{"formula": "RbBrF2", "sg": "R-3m", "case": "-2.25% biaxial strain in the (0001) plane", "xc": "DFT (r2SCAN)", "lattice constant a [Å]": 4.513, "lattice constant c [Å]": 18.11, "density [g/cm³]": 3.173, "mean distance to the nearest neighbour [Å]": 2.185, "shortest distance from Rb to its first shell of neighbours [Å]": 2.805, "longest distance from Rb to its first shell of neighbours [Å]": 2.805}
{"formula": "TaNb5C3", "sg": "R3", "xc": "PET-MAD-S 1.6 (machine-learned potential)", "remark": "without LO-TO splitting", "highest zone-center phonon frequency [cm⁻¹]": 627}
{"formula": "tetragonal MnN", "case": "-3% uniaxial deformation along [110]", "observed": "unstrained MnN (θ, tetragonally distorted rocksalt, I4/mmm): ordered moment = 3.3 μB (for Mn, 298 K, neutron powder diffraction)", "xc": "DFT (PBEsol)", "density of states within about 0.4 eV of the Fermi level [states/eV per atom]": 0.586, "highest zone-centre vibration of the computed cell [cm⁻¹]": 521.9, "largest spin moment on one atom [μB]": 2.689, "energy relative to the unstrained cell [meV/atom]": 10.50, "uniaxial stress, positive in tension [GPa]": -14.03}
{"formula": "rhombohedral Ta2Ni3Rh", "sg": "R-3m, no. 166", "xc": "DFT (PBEsol)", "bulk modulus [GPa]": 256}
{"formula": "orthorhombic ZrCuGaAl", "sg": "Pmmm, no. 47", "xc": "DFT (PBEsol)", "volume [Å³ per atom]": 15.8}
{"formula": "BaAuIn3", "sg": "I4mm", "xc": "AM05", "formation energy [eV per atom]": -0.51}
{"formula": "orthorhombic BaZnGa", "sg": "Imm2, no. 44", "case": "at the lattice parameters of SrZnGa", "xc": "hybrid DFT (HSE06)", "calculated band gap [eV]": 0.00}
{"formula": "orthorhombic Mg2Zn2STe3", "sg": "Pmm2, no. 25", "case": "+3% uniaxial deformation along [100]", "xc": "DFT (r2SCAN)", "lowest optical phonon at the zone centre (negative if imaginary) [cm⁻¹]": 49.84, "mean electronic relative permittivity": 5.991, "long-wavelength refractive index (mean over directions)": 2.448}
{"formula": "cubic ordered GaSb0.25As0.75", "sg": "P-43m, no. 215", "xc": "SOGGA", "volume [Å³ per atom]": 23.8}
{"formula": "NiAs-type MgTe", "case": "ε_biax = +1.5% in the (0001) plane, all other strains zero", "xc": "DFT (r2SCAN)", "remark": "without LO-TO splitting", "highest zone-center phonon frequency [cm⁻¹]": 301}
{"formula": "ThCr2Si2-type LaCo2P2", "sg": "I4/mmm", "case": "at 6 GPa", "xc": "DFT (PBEsol)", "lowest optical phonon at the zone centre (negative if imaginary) [cm⁻¹]": 137.1}
{"formula": "CuAgCoBr4", "sg": "I-4", "xc": "LDA+U", "largest spin moment on one atom [μB]": 2.625}
{"formula": "TaNbFe", "sg": "Imma", "xc": "DFT (r2SCAN)", "lowest optical phonon at the zone centre (negative if imaginary) [cm⁻¹]": -34.75}
{"formula": "monoclinic Al4S4TeSe", "sg": "Cm, no. 8", "case": "under biaxial strain of -3% in the (100) plane", "xc": "HSE06+D3(BJ)", "remark": "without LO-TO splitting", "highest zone-center phonon frequency [cm⁻¹]": 540}
{"formula": "orthorhombic TiGeO4", "sg": "Cmmm, no. 65", "case": "+0.75% uniaxial deformation along [001]", "xc": "DFT (PBEsol)", "remark": "without LO-TO splitting", "highest zone-center phonon frequency [cm⁻¹]": 806}
{"formula": "CsKMg2As2", "sg": "P4mm", "xc": "ωB97X", "volume [Å³ per atom]": 29.8}
{"formula": "tetragonal Cd2SnSiAs4", "sg": "I-42m, no. 121", "xc": "r2SCAN+SOC", "remark": "doubtful: the gap is so narrow that the bands may be crossed or inverted", "calculated smallest direct gap [eV]": 0.118}
{"formula": "SiGeS2Se2", "sg": "Imma", "xc": "rVV10", "volume [Å³ per atom]": 25.6}
{"formula": "In5P2As3", "sg": "Cm", "case": "at 6 GPa", "xc": "DFT (r2SCAN)", "lowest optical phonon at the zone centre (negative if imaginary) [cm⁻¹]": 44.44}
{"formula": "tetragonal In4BiSb2Se", "sg": "I-42m, no. 121", "case": "under biaxial strain of +1% in the (100) plane", "xc": "DFT (r2SCAN)", "density of states within about 0.2 eV of the Fermi level [states/eV per atom]": 0.255, "energy relative to the unstrained cell [meV/atom]": 0.925, "mean in-plane stress, positive in tension [GPa]": 0.408}
{"formula": "Pt2NiGe", "sg": "Fmmm", "xc": "DFT (PBEsol)", "remark": "doubtful", "electron-phonon coupling constant λ": 0.090, "electrons' mean free path at 300 K [nm]": 13.72}
{"formula": "rhombohedral Hf3S2SeTe3", "sg": "R3, no. 146", "xc": "r2SCAN+rVV10", "formation energy [eV per atom]": -1.36}
{"formula": "orthorhombic NbRu4Al3", "sg": "Pmmm, no. 47", "xc": "hybrid DFT (HSE06)", "remark": "doubtful: it includes the strain energy of another functional's geometry", "formation energy [eV per atom]": -0.85}
{"formula": "tetragonal DyRh2PtB", "sg": "P4/mmm, no. 123", "xc": "DFT (r2SCAN)", "calculated band gap [eV]": 0.00}